* (110) YScRhPt surface (P4mm, no. 99), 9.4 Å film: HSE06 theoretical band gap 0.0 eV
* Hf5Ti3Mo6 (Pm, no. 6): PET-MAD-S 1.6 (machine-learned potential) energy of mixing from Ti4Mo3 and Hf4Mo3 in the R-3m structure 13.63 meV/atom
* Na2AgTlF6 (R3, no. 146), neutral Tl on the Ag site, 40-atom cell, from the pure elements: SOGGA formation energy -1.6 eV
* (110) Pd2NiTe2 surface (Ibam, no. 72), 10.9 Å film: PET-OMat-S (machine-learned potential) surface energy 0.7 J/m2